DFT results

| Compound | System | Theory | Remark | Result |
|---|---|---|---|---|
| gaseous TeEt2 | name: diethyltellurium | PBE0-D3(BJ)//ωB97X-D3(BJ) | not checked against measurements | vertical ionization energy 7.56 eV; first adiabatic ionization energy 7.52 eV |
| gaseous MoOF2 | name: difluorooxomolybdenum | r2SCAN-D4//ωB97X-D3(BJ) | not checked against measurements | vertical ionization energy 9.79 eV; first adiabatic ionization energy 9.33 eV; vertical EA 1.42 eV; adiabatic electron affinity 1.52 eV; vertical detachment energy of the anion 1.59 eV |